Formula & Symmetry & System & Method & Remark & Result \\
\hline
Pt3Al & P-6m2 & - & r2SCAN-L & - & density of states within about 0.2 eV of the Fermi level 0.462 states/eV per atom \\
TaNiCu$_4$ & F$\bar{4}$3m & on the lattice of TaPtCu4 & DFT-PBEsol & without LO-TO splitting & highest zone-center phonon frequency 391 cm-1 \\
V$_4$Ni & C2/m & on the lattice of V4Rh & DFT-PBEsol & - & density of states within about 0.2 eV of the Fermi level 1.394 states/eV per atom \\
tetragonal Pt$_2$Si & - & - & DFT (LDA) & without LO-TO splitting & highest zone-center phonon frequency 323 cm-1 \\